r²SCAN predicts that GeSi₂O₆ [No. 21] (+2% biaxial strain in the (010) plane) has a calculated lowest direct bandgap of 5.286 eV.